Computed values

Task: estimate the r²SCAN (VASP) result for Ag on Ru's site at the intrinsic stacking fault on (111) in Ru (Fm-3m) (remark: not checked against measurements; the reference site may not be converged).
Answer: segregation energy at the site closest to the fault plane (negative = bound) 0.616 eV and ΔE$_{seg}$ (most favorable site near the fault, negative = segregation favored) -0.084 eV

Task: estimate the rev-vdW-DF2 result for a single Sn-for-Si substitution 0.6 Å beneath the terminating Ni layer of δ-Ni$_2$Si(100) (axes b < a < c, Sn relaxes off the site) (remark: this method missed its lab check on pure metals).
Answer: segregation energy ΔE$_{seg}$ referenced to a like site 3.5 Å beneath the surface (negative values favour this site) -1.31 eV

Task: estimate the HSE06 on r²SCAN geometries (VASP) result for Y_Ga at the (110) APB in GaAs (F$\bar{4}$3m, cubic) (after sliding sideways from the ideal structure, charge 0) (remark: not checked against measurements; the reference site may not be converged).
Answer: segregation energy at the site closest to the fault plane (negative = bound) 0.754 eV and ΔE$_{seg}$ (most favorable site near the fault, negative = segregation favored) -0.175 eV

Task: estimate the RPBE on r²SCAN geometries result for Cl substituting for Cu at the unstable stacking fault for 1/2[1$\bar{1}$0] slip on (110) in Cu (Fm$\bar{3}$m, cubic) (remark: not checked against measurements).
Answer: segregation energy at the site closest to the fault plane (negative = bound) -0.625 eV

Task: estimate the PBEsol on r²SCAN geometries result for Te on Si's site at the quadruple Shockley stacking fault (4,4) on (0001) in SiC (P63mc) (4H polytype, Zhdanov numbers counted towards the Si face, charge 0) (remark: not checked against measurements).
Answer: segregation energy at the site closest to the fault plane (negative = bound) -0.145 eV and ΔE$_{seg}$ (most favorable site near the fault, negative = segregation favored) -0.305 eV

Task: estimate the PBEsol on r²SCAN geometries result for Ru on Al's site at the antiphase boundary on (110) in NiAl (Pm-3m) (with a shift of 1/2[1-11], after sliding sideways from the ideal structure) (remark: not checked against measurements; the reference site may not be converged).
Answer: segregation energy at the site closest to the fault plane (negative = bound) -0.389 eV

Task: estimate the DFT (r2SCAN) result for substitutional In on the Ir site at the (111) intrinsic stacking fault in Ir (Fm$\bar{3}$m, cubic) (remark: not checked against measurements).
Answer: segregation energy at the site closest to the fault plane (negative = bound) -0.320 eV

Task: estimate the r²SCAN+rVV10 on rescaled rev-vdW-DF2 geometries result for Zn_Co in CoSi(100) (Co/Si-terminated, site depth 3.0 Å) (remark: the same calculation in rev-vdW-DF2 missed its lab check on pure metals; the slab may have a lower magnetic state).
Answer: segregation energy ΔE$_{seg}$ referenced to a like site 4.3 Å beneath the surface (negative values favour this site) -0.35 eV